Si dangling bond (backed by three Si) with added O near the interface of SiO2 on Si0.75Ge0.25(001) strained to Si, Si$_{0.75}$Ge$_{0.25}$ side of interface 2, d = 0.8 Å by HSE06 (remark: one site in one model; shallow levels aren't counted; a lower structure may be missing; the passivant also bonds to other atoms) -> lowest-energy charge state over the entire Si$_{0.75}$Ge$_{0.25}$ bandgap -1 e
As on Si's site near the interface of pseudomorphic Si0.75Ge0.25 on Si(001), Δz = 2.0 Å into Si from interface 1, site with coordination 4 (all Si) by r2SCAN (remark: one site in one model; shallow levels aren't counted) -> lowest-energy charge state over the entire Si$_{0.75}$Ge$_{0.25}$ bandgap 1 e